Computed values

Formula	Symmetry	System	Theory	Remark	Result
ScCoSi	Pnma	-2.25% uniaxial strain along [100], other dimensions held	PBEsol	-	avg. NN distance rNN 2.407 angstrom; shortest bond length from Sc to its first coordination sphere 2.663 angstrom; maximum distance from Sc to its first-shell neighbors 3.276 angstrom
CdCl2	R-3m	on the lattice of CdBr2	PBE+D3(BJ)	-	avg. NN distance rNN 2.695 angstrom; mean distance between the chlorine site and the 3 closest atoms 2.695 angstrom
Y₂Sc₂AlIn₃N₈	P2, No. 3	+1.5% uniaxial strain along [001], other dimensions held	PBE	-	avg. NN distance rNN 2.237 angstrom; shortest bond length from Sc to its first coordination sphere 2.209 angstrom; maximum distance from Sc to its first-shell neighbors 2.356 angstrom
MgCdHF₃	Cmcm, No. 63	+1.5% biaxial strain in the (001) plane, other dimensions held	PBEsol	-	avg. NN distance rNN 1.919 angstrom; shortest bond length from H to its first coordination sphere 1.796 angstrom; maximum distance from H to its first-shell neighbors 1.796 angstrom
TiHf	Pmm2, No. 25	+2% uniaxial strain along [100], other dimensions held	PBEsol	-	avg. NN distance rNN 2.809 angstrom; shortest bond length from Hf to its first coordination sphere 2.743 angstrom; maximum distance from Hf to its first-shell neighbors 3.216 angstrom
HfTiO₄	Pmmm, No. 47	+2.25% shear strain between [100] and [010]	PBE	-	avg. NN distance rNN 2.012 angstrom; shortest bond length from Ti to its first coordination sphere 1.983 angstrom; maximum distance from Ti to its first-shell neighbors 2.066 angstrom
KNaGeAs2	Ima2	-1.5% biaxial strain in the (001) plane, other dimensions held	PBE	-	avg. NN distance rNN 2.771 angstrom; shortest bond length from As to its first coordination sphere 2.475 angstrom; maximum distance from As to its first-shell neighbors 2.480 angstrom
Mn6ZnPbC2	P4/mmm	on the lattice of Mn6ZnGaC2	PBEsol	-	avg. NN distance rNN 2.039 angstrom; mean distance between the lead site and the 12 closest atoms 2.719 angstrom
GaScO3	R3c	on the lattice of GaAlO3	PBEsol	-	avg. NN distance rNN 1.867 angstrom; mean distance between the scandium site and the 6 closest atoms 2.035 angstrom
Ca₃AsSb	Pmm2, No. 25	+2% biaxial strain in the (001) plane, other dimensions held	PBE	-	avg. NN distance rNN 3.042 angstrom; shortest bond length from As to its first coordination sphere 2.988 angstrom; maximum distance from As to its first-shell neighbors 3.080 angstrom
La₅YO₉	P3m1, No. 156	+4.5% shear strain between [0001] and [1-100]	PBE	-	avg. NN distance rNN 2.391 angstrom; shortest bond length from La to its first coordination sphere 2.339 angstrom; maximum distance from La to its first-shell neighbors 2.867 angstrom
TiO₂	Fd3̄m, No. 227	+2.4% biaxial strain in the (001) plane, other dimensions held	PBEsol	-	avg. NN distance rNN 1.836 angstrom; shortest bond length from O to its first coordination sphere 1.836 angstrom; maximum distance from O to its first-shell neighbors 1.836 angstrom
InGaO₃	R3̄, No. 148	+3.6% biaxial strain in the (0001) plane, other dimensions held	PBE	-	avg. NN distance rNN 2.070 angstrom; shortest bond length from In to its first coordination sphere 2.189 angstrom; maximum distance from In to its first-shell neighbors 2.349 angstrom
RuCuAl₂	Cmmm, No. 65	on the lattice of CoCuAl2	LDA	-	avg. NN distance rNN 2.418 angstrom; mean distance between the ruthenium site and the 10 closest atoms 2.440 angstrom
TiZrS4	P-3m1	+2.4% biaxial strain in the (0001) plane, other dimensions held	r2SCAN+D3(BJ)	-	avg. NN distance rNN 2.515 angstrom; shortest bond length from Zr to its first coordination sphere 2.556 angstrom; maximum distance from Zr to its first-shell neighbors 2.556 angstrom
V₂RuCoSi₂	Pmn2₁, No. 31	+1.2% shear strain between [010] and [001]	PBE	-	avg. NN distance rNN 2.381 angstrom; shortest bond length from V to its first coordination sphere 2.531 angstrom; maximum distance from V to its first-shell neighbors 2.891 angstrom
GeZnO2	P21/m	on the lattice of SnZnO2	rVV10	-	avg. NN distance rNN 2.054 angstrom; mean distance between the germanium site and the 4 closest atoms 2.110 angstrom
TiPdAlAs	Pmn2₁, No. 31	+1.6% uniaxial strain along [010], other dimensions held	PBE	-	avg. NN distance rNN 2.558 angstrom; shortest bond length from As to its first coordination sphere 2.568 angstrom; maximum distance from As to its first-shell neighbors 2.870 angstrom
ScGe₂SbTe₅	P3m1, No. 156	-3% biaxial strain in the (0001) plane, other dimensions held	rev-vdW-DF2	-	avg. NN distance rNN 2.887 angstrom; shortest bond length from Te to its first coordination sphere 2.853 angstrom; maximum distance from Te to its first-shell neighbors 3.220 angstrom
ZnSe	-	on the lattice of ZnS	PBEsol	-	avg. NN distance rNN 2.321 angstrom; mean distance between the selenium site and the 4 closest atoms 2.321 angstrom
NbMoN₂	P3̄m1, No. 164	-3% uniaxial strain along [0001], other dimensions held	PBE	-	avg. NN distance rNN 2.169 angstrom; shortest bond length from Nb to its first coordination sphere 2.190 angstrom; maximum distance from Nb to its first-shell neighbors 2.190 angstrom
Sc₃AlC	Pm3̄m, No. 221	on the lattice of Ti3AlC	PBEsol	-	avg. NN distance rNN 2.242 angstrom; mean distance between the scandium site and the 2 closest atoms 2.071 angstrom
PbV₂O₆	Pnma, No. 62	+3.6% shear strain between [001] and [010]	PBEsol	-	avg. NN distance rNN 1.804 angstrom; shortest bond length from O to its first coordination sphere 1.615 angstrom; maximum distance from O to its first-shell neighbors 2.043 angstrom
CrF₂	P2₁/c, No. 14	+2.25% uniaxial strain along [100], other dimensions held	r²SCAN	-	avg. NN distance rNN 1.984 angstrom; shortest bond length from F to its first coordination sphere 1.984 angstrom; maximum distance from F to its first-shell neighbors 2.000 angstrom
Ag₆S₂HCl	C2, No. 5	-	PBEsol	doubtful	avg. NN distance rNN 2.205 angstrom; unit-cell parameter a 6.842 angstrom
InGaSb₂	P3m1, No. 156	+1.5% shear strain between [11-20] and [1-100]	PBEsol	-	avg. NN distance rNN 2.695 angstrom; shortest bond length from In to its first coordination sphere 2.774 angstrom; maximum distance from In to its first-shell neighbors 2.822 angstrom
BiSbS3	-	sheet	LDA	-	avg. NN distance rNN 2.688 angstrom; z_max − z_min of the atomic positions 6.534 angstrom; unit-cell parameter a 3.899 angstrom; lattice constant b 6.767 angstrom; average distance from the S site to its first coordination shell 2.783 angstrom
SiO₂	C2, No. 5	+2% biaxial strain in the (001) plane, other dimensions held	PBE	-	avg. NN distance rNN 1.636 angstrom; shortest bond length from O to its first coordination sphere 1.627 angstrom; maximum distance from O to its first-shell neighbors 1.659 angstrom
CrHfN₂	P4/mmm, No. 123	-	PBE	doubtful	avg. NN distance rNN 2.185 angstrom
LiGaTaP₃	Ama2, No. 40	on the lattice of LiAlTaP3	PBEsol	-	avg. NN distance rNN 2.391 angstrom; mean distance between the gallium site and the 5 closest atoms 2.453 angstrom
TiSn2S4Se2	P3m1	+2.25% shear strain between [1-100] and [0001]	r2SCAN+D3(BJ)	-	avg. NN distance rNN 2.548 angstrom; shortest bond length from Ti to its first coordination sphere 2.447 angstrom; maximum distance from Ti to its first-shell neighbors 2.597 angstrom
BaSrCa₂Sn₂	Pmn2₁, No. 31	+3.6% shear strain between [001] and [100]	PBEsol	-	avg. NN distance rNN 3.276 angstrom; shortest bond length from Sn to its first coordination sphere 3.159 angstrom; maximum distance from Sn to its first-shell neighbors 3.839 angstrom